We ran rev-vdW-DF2 on CH3CHOH adsorbed on Mo(110) precovered with 2.9 (CH3)3CN per nm² (1.75 nm² cell) and found that its O-H bond length within the adsorbate is 0.98 Å.